First-principles data

Crystal, Symmetry, System, Functional, Remark, ΔEB(Cd 3d) relative to Cd_Ga (q = -1) [eV]
wurtzite GaN, P63mc, "B on Ga's site next to Cd on Ga's site, charge -1, atom: Cd with 4 N at 2.19 to 2.21 Å, part of the defect", HSE06 ΔSCF on r2SCAN geometries, "such values missed their lab check, which had only other elements", 0.09
gallium phosphide (GaP), -, "complex of an O atom occupying a P lattice site and a Cd atom occupying a Ga lattice site, charge 0, atom: Cd with 3 P at 2.50 Å and 1 O at 2.59 Å, part of the defect", PBEsol ΔSCF on r2SCAN geometries, "such values missed their lab check, which had only other elements; one k-point can split like atoms by about 0.3 eV", 0.72